* Ca₃PtN [Pm-3m, cubic]: r2SCAN+rVV10 density 5.22 g/cm³, energy above competing phases 64 meV/atom, cohesive energy 4.38 eV/atom, states at Fermi level 0.48 per eV per atom
* NaLaS₂ [P2/m, monoclinic]: DFT (r2SCAN) volume 25.4 Å³ per atom